Ca5AgGa2 intermetallic (I4/mcm, #140) / r2SCAN / Ca 3d contribution to N(EF) in states per eV per Ca atom 0.50 / Ag 4d contribution to N(EF) in states per eV per Ag atom 0.018 / Ga 4s contribution to N(EF) in states per eV per Ga atom 0.017 / Ga 4p contribution to N(EF) in states per eV per Ga atom 0.95
NbVGa intermetallic (Imma, #74) / r2SCAN / Nb 4d contribution to N(EF) in states per eV per Nb atom 0.85 / V 3d contribution to N(EF) in states per eV per V atom 0.76 / Ga 4s contribution to N(EF) in states per eV per Ga atom 0.012 / Ga 4p contribution to N(EF) in states per eV per Ga atom 0.12